Calculated properties

According to PBEsol at r²SCAN's lattice, a vacancy–Cl defect pair (V_C–Cl_C) in 4H-SiC (4H structure, charge state +2, defect point group C1) has a mean distance from Cl to 3 Si neighbours (for the defect's Cl) of 2.260 Å.